Calculated properties

densified a-SiO$_2$, one NO molecule, closest guest–host pair N···O at 2.23 Å, in one cell's bottleneck, bounded by a ring of 7 Si plus 7 O and centred 1.9 Å from the nearest atom of the glass without the guest by transition-state theory on r2SCAN+rVV10 (remark: not checked against measurements; the glass is a bond-switching model; the search can miss sites where the gas takes an electron or reacts; a lower path may be missing; uncertain by an order of magnitude or more; a real film may be far more permeable) -> log10 of the permeability in mol/(m s Pa) (that cell's, dilute gas, 25 °C) -50.3, log10 of the permeability in mol/(m s Pa) (that cell's, dilute gas, 200 °C) -37.6, log10 of the permeability in mol/(m s Pa) (that cell's, dilute gas, 400 °C) -31.2, log10 of the permeability in mol/(m s Pa) (that cell's, dilute gas, 900 °C) -24.5